Calculated properties

At the DFT-r2SCAN level, the (120) surface of Ga2Ti2O7 (P21/c) shows an E_surf of 0.9 J/m^2. According to r²SCAN+U, the (210) facet of CrGeSbO6 (P4_2nm, tetragonal) (remark: may be polar) has an E_surf of 1.6 J/m^2. At the DFT-r2SCAN level, the (100) facet of Heusler AgAuZn2 shows an E_surf of 1.1 J/m^2. According to DFT-r2SCAN, the (100) facet of LiNiAsO4 (Imma, orthorhombic) has an E_surf of 1.3 J/m^2. According to DFT-r2SCAN, the (20-1) facet of Pt2Ge5 (C2/c, monoclinic) has an E_surf of 0.6 J/m^2. At the r²SCAN+rVV10 level, the (001) facet of HgCdS2 (I-42d, tetragonal) shows an E_surf of 0.5 J/m^2. According to DFT-r2SCAN, the (111) facet of ScMnPt2 (Pmmm, orthorhombic) has an E_surf of 1.6 J/m^2. At the DFT-r2SCAN level, the (01-1) facet of Bi16SnO19(SO3)7 (P1, triclinic) (remark: perhaps lowered by a distortion) shows an E_surf of 0.5 J/m^2. At the DFT-r2SCAN level, the (110) facet of Ba2PdGe3 (Fmmm, orthorhombic) shows an E_surf of 0.7 J/m^2. According to DFT-PBEsol, the (110) facet of Ti2Si (I4/mcm, tetragonal) has an E_surf of 2.7 J/m^2. At the DFT-r2SCAN level, the (20-1) surface of Ge11SiN16 (Pm) (remark: may be polar) shows an E_surf of 2.5 J/m^2. According to DFT-r2SCAN, the (101) facet of LaWBO6 (P2_1, monoclinic) has an E_surf of 0.8 J/m^2.